Calculated properties

formula, space group, case, theory, result, experiment
pyrophanite (MnTiO3), R-3, -3% biaxial strain in the (0001) plane, GGA-PBEsol, "largest spin moment on one atom 4.152 μB; mean in-plane stress, positive in tension -10.64 GPa", "unstrained MnTiO3 (trigonal, R-3): ordered moment 4.55 μB (for Mn, 4.2 K)"
calcite CaCO3, R-3c, -, r²SCAN, lattice constant a 5.021 Å; lattice constant c 16.96 Å; density 2.693 g/cm³; mean distance to the nearest neighbour 1.506 Å; shortest distance from O to its first shell of neighbours 1.291 Å; longest distance from O to its first shell of neighbours 1.291 Å, "a = 4.99, c = 17.062 Å (calcite, powder, precipitated at 80 C, no additive, XRD), density 2.71 g/cm³ (calcite, 298 K)"
Ti4Co5Ni, P4/mmm, +1.6% uniaxial strain along [100], GGA-PBE, volume 12.7 Å³ per atom, -
LaB6, "Pm-3m, no. 221", [001] axis strained uniaxially by -0.75%, r²SCAN, "density of states within about 0.2 eV of the Fermi level 0.122 states/eV per atom; energy relative to the unstrained cell 0.931 meV/atom; uniaxial stress, positive in tension -3.740 GPa", -
zincblende Si0.5Ge0.5, -, -, PET-OMAD-S (machine-learned potential), volume 21.2 Å³ per atom, -
wurtzite AlSb, -, -, GW (G0W0 from PBE), calculated smallest direct gap 1.627 eV, AlSb (F-43m): smallest direct gap 2.15 eV
ordered Cd0.5Zn0.5S, "P-4m2, no. 115", at p = 3 GPa, PBE+D3, electron effective mass 0.15 electron masses, -
antifluorite Li2S, Fm-3m, -, GGA-PBE, lowest optical phonon at the zone centre (negative if imaginary) 321.4 cm⁻¹, -
MgCd2SnS4, "P3m1, no. 156", -, GGA-PBE, electron effective mass 0.82 electron masses, -
Sr2RuSnO6, "I4/m, no. 87", -, RPBE, volume 13.6 Å³ per atom, -
WS2, P63/mmc, -, HSE, calculated band gap 1.36 eV, "band gap 1.4 eV (bulk, indirect)"
NbSe2, -, "two-dimensional (2D) nanosheet, strained -1.2% along both in-plane axes", GGA-PBEsol, work function 5.58 eV, -
Y2Ge2O5, "P-3m1, no. 164", -, r²SCAN, calculated band gap 0.88 eV, -
Si5C3, "Pm, no. 6", [100] axis strained uniaxially by +2%, AM05, calculated band gap 0.00 eV, -
YBaCuRuO5, P4mm, -, GGA-PBEsol, formation energy -2.01 eV per atom, -
ordered Sn0.25Si0.5Ge0.25S2, "P2, no. 3", -, GGA-PBEsol, volume 27.4 Å³ per atom, -